First-principles data

Task: estimate the r²SCAN result for amorphous InGaZnO4 containing an H_i defect (168-atom sample no. 1) (remark: a learned potential made the glass; the activation energy is too high, to judge by measurements).
Answer: macroscopic migration barrier, highest saddle on the easiest long-range path minus deepest-site energy, q = +1 1.33 eV